DFT results

| formula | system | theory | remark | net spin magnetization summed over all Ge sites [electrons] | net spin magnetization summed over all In sites [electrons] |
|---|---|---|---|---|---|
| Ge | indium-vacancy complex, experimental lattice parameters, defect charge 0, spin state S = 1/2, approx. C2h | PBEsol on HSE06 geometries | probably depends on the cell's size; sensitive to the k-mesh | 0.99 | 0.01 |